r2SCAN+D3(BJ) gives Mo1 Nb1 Se4 (Cm, No. 8) a ΔEf of -0.86 eV atom⁻¹.

rev-vdW-DF2 gives a two-dimensional structure of Ge1 S4 Sb2 (two layers, parallel, S over S) an adhesion energy between the two layers of 0.202 J/m².